Computed values

1. gaseous SbCl3(py), name: trichloro(pyridine)antimony: CCSD(T)//ωB97X-D3(BJ) (remark: not checked against measurements) vertical ionization energy 9.37 eV, adiabatic ionization energy 8.64 eV, vertical electron affinity 0.15 eV
2. gaseous InMe2Ph, name: dimethyl(phenyl)indium: CCSD(T)//ωB97X-D3(BJ) (remark: not checked against measurements) vertical ionization energy 9.02 eV, adiabatic ionization energy 8.12 eV, adiabatic electron affinity 0.51 eV, anion vertical detachment energy 1.23 eV
3. gaseous Pt(CO)3(CNMe), name: tricarbonyl(methyl isocyanide)platinum: PBE0-D3(BJ)//ωB97X-D3(BJ) (remark: not checked against measurements) vertical ionization energy 8.31 eV, adiabatic ionization energy 7.36 eV, adiabatic electron affinity (the anion is in loosely held pieces) 0.93 eV, anion vertical detachment energy (the anion is in loosely held pieces) 1.91 eV
4. gaseous SbCl3(SMe2), name: trichloro(dimethyl sulfide)antimony: PBE0-D3(BJ)//ωB97X-D3(BJ) (remark: not checked against measurements) vertical ionization energy 8.78 eV, adiabatic ionization energy (the cation is in loosely held pieces) 8.24 eV, vertical electron affinity 0.30 eV, adiabatic electron affinity 1.68 eV, anion vertical detachment energy 3.34 eV